- CaCu4As2 (space group R-3m, rhombohedral), [11-20]–[1-100] shear strain: +3.6%: WC density of electronic states g(E) within roughly 0.2 eV on either side of the Fermi level 0.220 states/eV per atom